Calculated properties

| crystal | space group | theory | density of states within about 0.4 eV of the Fermi energy [states/eV per atom] |
|---|---|---|---|
| intermetallic Pt7Cu | #225 | PBEsol+SOC | 1.131 |